Calculated properties

* LaIr12B6 [R-3m]: r²SCAN interband ε2 (3 eV) 19, interband ε2 (5 eV) 9.3
* Ti2Ge3 [Cmce]: r²SCAN interband ε2 (0.5 eV) 56, interband ε2 (0.75 eV) 54, interband ε2 (1 eV) 44, interband ε2 (1.25 eV) 40, interband ε2 (1.5 eV) 34, interband ε2 (2 eV) 24
* CaCu2Zn3 [P6/mmm]: r²SCAN interband ε2 (0.5 eV) 103, interband ε2 (0.75 eV) 49, interband ε2 (1 eV) 24, interband ε2 (1.25 eV) 16, interband ε2 (1.5 eV) 9.8, interband ε2 (2 eV) 6.9
* SrMgPd5P2 [P4/mmm]: r²SCAN interband ε2 (3 eV) 8.4, interband ε2 (5 eV) 5.0